Simulation summary

We ran WC on titanium orthosilicate (TiSiO4) in C2 (remark: doubtful) and found that its hole effective mass mh* harmonically averaged over directions is 2.027 mₑ.

When H4Mg3O5 in P-3m1 (-1% uniaxial strain along [1-100]) is calculated with PBEsol+D3, the hole effective mass mh* harmonically averaged over directions is 1.256 mₑ.